Simulation summary

Compound	System	Method	Remark	Isotropic Ga-69 hyperfine coupling of the atom with the most spin (charge state 0) [MHz]
an O vacancy with added Cl near the interface of SiO2 on the polar faces of GaN	0.7 Å into the amorphous SiO2 from interface 1, the Ga face, (0001), of GaN against SiO2	DFT-HSE06	one site in one model; this method missed its lab check	3321.0